HSE06 gives LiSr₆Lu₁₇O₃₂ (lithium strontium lutetium oxide) in Pm a net spin moment of 0.00 μB/atom. r2SCAN gives LaZnGa in Pnma a net spin moment of 0.00 μB/atom. HSEsol gives Na₂ZnSiS₄ in Pc a net spin moment of 0.00 μB/atom. r2SCAN+rVV10 predicts that CsLiHg₂S₃ (cesium lithium mercury sulfide) in Pmm2 has a net spin moment of 0.00 μB/atom. r2SCAN predicts that TlV2O5 in Cc has a net spin moment of 0.00 μB/atom. r2SCAN+rVV10 gives NaB₆ (sodium boride) in Pm3̄m a net spin moment of 0.00 μB/atom. r2SCAN gives Li2EuYO4 in P21 (remark: the magnetic order is undecided) a net spin moment of 0.75 μB/atom. r2SCAN gives NbVO₅ (niobium vanadium oxide) in P4/nmm a net spin moment of 0.00 μB/atom. r2SCAN predicts that Ti₂Ta₃Si₃ (titanium tantalum silicide) in P6₃/mcm has a net spin moment of 0.10 μB/atom. r2SCAN gives FeReO4 in Immm a net spin moment of 0.67 μB/atom. r2SCAN predicts that TlCaCl3 in Pm-3m has a net spin moment of 0.00 μB/atom. PBE gives La3TiBi5 in P63/mcm a net spin moment of 0.00 μB/atom. r2SCAN gives K17Pb2 in C2/m a net spin moment of 0.03 μB/atom. r2SCAN+rVV10 predicts that BaSnS₂ (barium tin sulfide) in Cc has a net spin moment of 0.00 μB/atom. r2SCAN+rVV10 gives Mo(OH)₃ in P6̄ a net spin moment of 0.00 μB/atom. r2SCAN gives Hf₂ON₂ in P3̄m1 a net spin moment of 0.00 μB/atom.